Calculated properties

At the DFT-HSE06 level, the (100) surface of inverse trirutile Cr<sub>2</sub>WO<sub>6</sub> (6.8 Å thin film) (remark: not the ground state) shows a net magnetic moment μ of 0.67 μB/atom.
At the DFT-r2SCAN level, the (11-20) surface of Co<sub>4</sub>PdNi [#156] (7.6 Å thin film) shows a net magnetic moment μ of 1.45 μB/atom.
At the DFT-PBEsol level, the (110) surface of Ni2Ge3O8 [C2/m] (9.8 Å film) shows a net magnetic moment μ of 0.31 μB/atom.
According to HSE12, Rb<sub>2</sub>IrClBr<sub>5</sub> [#107] has a net magnetic moment μ of 0.11 μB/atom.
According to HSEsol, the (101) surface of Co<sub>3</sub>Si [#140] (8.0 Å thin film) has a net magnetic moment μ of 1.25 μB/atom.
According to HSE06+D3(BJ), TiVPtSe<sub>6</sub> [#8] (remark: doubtful: the run may have ended in a false, metastable or unconverged electronic or spin state) has a net magnetic moment μ of 0.12 μB/atom.
At the PBEsol+U level, CaMnF<sub>6</sub> [#225] shows a net magnetic moment μ of 0.38 μB/atom.
At the DFT-PBEsol level, Cu<sub>2</sub>ZrF<sub>8</sub> [#97] shows a net magnetic moment μ of 0.18 μB/atom.
At the HISS level, SmOF [#166] shows a net magnetic moment μ of 1.67 μB/atom.
According to r2SCAN+rVV10, a sheet of GeTiSe3 [R-3] (2 layers) has a net magnetic moment μ of 0.00 μB/atom.
At the DFT-HSE06 level, the (100) surface of CeIrGe<sub>3</sub> [#107] (4.4 Å thin film) shows a net magnetic moment μ of 0.19 μB/atom.
According to r2SCAN-L, Ba<sub>2</sub>HoNbO<sub>6</sub> [#225] has a net magnetic moment μ of 0.40 μB/atom.
At the DFT-PBEsol level, a slab cut parallel to the (10-10) plane of Mg<sub>2</sub>Eu (with a thickness of about 11 Å) shows a net magnetic moment μ of 2.47 μB/atom.
According to LDA+U, NiTaO<sub>4</sub> [#109] has a net magnetic moment μ of 0.17 μB/atom.
According to DFT (LDA), a two-dimensional crystal of NbFeSe<sub>2</sub> [#14] (N = 2 layers) has a net magnetic moment μ of 0.47 μB/atom.
According to DFT-PBEsol, the (010) surface of orthorhombic MnNiGe [Pnma] (7.3 Å film) has a net magnetic moment μ of 1.06 μB/atom.